Within r2SCAN+rVV10, tetragonal Ba1 Ge2 H1 [P4/nmm, no. 129] is found to have a mean atomic volume of 21.6 Å^3/atom.